Calculated properties

Within PBEsol on r2SCAN+rVV10 geometries, a slab model of the monoclinic HfO2 (001) surface (P21/c, free-standing, 6 cation layers) (2 F in place of one O, substitution density 2 per 26 Å² on each surface) (remark: not checked against measurements) is found to have a γ_surf (mean of both faces, relative to the crystal and free HF and H2O at 0 K) of -0.90 J/m², an E_form referenced to monoclinic P21/c bulk and free molecular HF and H2O at 0 K of -245.6 meV per cation, an E_sub per substitution of 2 F for one O on the pristine slab, using HF and producing H2O (negative when energetically favoured) of -2.135 eV and an absolute vacuum-level difference between the two surfaces of 0.00 eV.